First-principles data

Task: estimate the r²SCAN result for orthorhombic Ca2NiP [Amm2, No. 38].
Answer: mean atoms-in-molecules (AIM) basin volume for Ca 15.3 Å³, mean atoms-in-molecules (AIM) basin volume for Ni 26.0 Å³ and mean atoms-in-molecules (AIM) basin volume for P 30.2 Å³

Task: estimate the r²SCAN+rVV10 result for orthorhombic B2H12Li2N2 [P2_12_12_1, No. 19].
Answer: mean atoms-in-molecules (AIM) basin volume for Li 3.4 Å³, mean atoms-in-molecules (AIM) basin volume for B 3.8 Å³, mean atoms-in-molecules (AIM) basin volume for N 14.5 Å³ and mean atoms-in-molecules (AIM) basin volume for H 8.1 Å³

Task: estimate the r²SCAN+rVV10 result for tetragonal Cl4I2Rb2Tc [I4/mmm, No. 139].
Answer: mean atoms-in-molecules (AIM) basin volume for Rb 28.8 Å³, mean atoms-in-molecules (AIM) basin volume for Tc 13.4 Å³, mean atoms-in-molecules (AIM) basin volume for I 43.8 Å³ and mean atoms-in-molecules (AIM) basin volume for Cl 31.2 Å³

Q: What does r²SCAN give for monoclinic ClCu3Se2 [Cc, No. 9]?
A: The mean atoms-in-molecules (AIM) basin volume for Cu is 14.4 Å³, the mean atoms-in-molecules (AIM) basin volume for Se is 26.7 Å³ and the mean atoms-in-molecules (AIM) basin volume for Cl is 24.4 Å³.

Q: What does r²SCAN+rVV10 give for Sr3AlSb3 [Cmce]?
A: The mean atoms-in-molecules (AIM) basin volume for Sr is 21.8 Å³, the mean atoms-in-molecules (AIM) basin volume for Al is 10.1 Å³ and the mean atoms-in-molecules (AIM) basin volume for Sb is 54.4 Å³.

Q: What does r²SCAN give for monoclinic CeRuSi2 [P2_1/m, No. 11]?
A: The mean atoms-in-molecules (AIM) basin volume for Ce is 20.3 Å³, the mean atoms-in-molecules (AIM) basin volume for Ru is 19.9 Å³ and the mean atoms-in-molecules (AIM) basin volume for Si is 16.8 Å³.

Task: estimate the r²SCAN result for tetragonal RhZr3 [I-42m, No. 121].
Answer: mean atoms-in-molecules (AIM) basin volume for Zr 18.5 Å³ and mean atoms-in-molecules (AIM) basin volume for Rh 27.1 Å³

Task: estimate the r²SCAN+U result for orthorhombic AsMn7O12Sb [Imma, No. 74].
Answer: mean atoms-in-molecules (AIM) basin volume for Mn 10.7 Å³, mean atoms-in-molecules (AIM) basin volume for Sb 8.9 Å³, mean atoms-in-molecules (AIM) basin volume for As 7.9 Å³ and mean atoms-in-molecules (AIM) basin volume for O 13.7 Å³

Q: What does r²SCAN give for Y2Sc2Ge2O [I4/mmm]?
A: The mean atoms-in-molecules (AIM) basin volume for Y is 17.7 Å³, the mean atoms-in-molecules (AIM) basin volume for Sc is 11.0 Å³, the mean atoms-in-molecules (AIM) basin volume for Ge is 34.7 Å³ and the mean atoms-in-molecules (AIM) basin volume for O is 12.2 Å³.

Q: What does r²SCAN+U+rVV10 give for Cs3NiCl7 [P4/mbm]?
A: The mean atoms-in-molecules (AIM) basin volume for Cs is 36.9 Å³, the mean atoms-in-molecules (AIM) basin volume for Ni is 8.3 Å³ and the mean atoms-in-molecules (AIM) basin volume for Cl is 30.0 Å³.

Task: estimate the r²SCAN+U result for K2CaNpF8 [I-4m2].
Answer: mean atoms-in-molecules (AIM) basin volume for K 17.4 Å³, mean atoms-in-molecules (AIM) basin volume for Ca 12.2 Å³, mean atoms-in-molecules (AIM) basin volume for Np 15.8 Å³ and mean atoms-in-molecules (AIM) basin volume for F 15.0 Å³

Task: estimate the r²SCAN+rVV10 result for Sr2ScP2 [Ibam].
Answer: mean atoms-in-molecules (AIM) basin volume for Sr 21.3 Å³, mean atoms-in-molecules (AIM) basin volume for Sc 12.8 Å³ and mean atoms-in-molecules (AIM) basin volume for P 40.5 Å³